{"formula": "[Ti(C3H2O4)(H2O)4]+ (solvent: water)", "case": "octahedral, doublet, ligand bound by 2 carboxyl O; ligand, in any protonation state: malonate", "xc": "B3LYP-D4/C-PCM with 12 explicit outer waters", "mean bond length from Ti to the ligand's carboxyl O [Å]": 2.009, "mean bond length from Ti to water [Å]": 2.079, "number of hydrogen bonds donated to the outer waters": 8, "number of hydrogen bonds accepted from the outer waters": 3}